compound	symmetry	case	functional	result
tetragonal MnNi4O5	#87	-	r2SCAN+rVV10	net spin moment 0.00 μB/atom
tetragonal sodium thioantimonate	#121	ion: Na, by: vacancy, directions: 1	a learned potential (on structures that it relaxed and DFT didn't)	sodium vacancy migration energy Em (machine-learning interatomic potential) 0.05 eV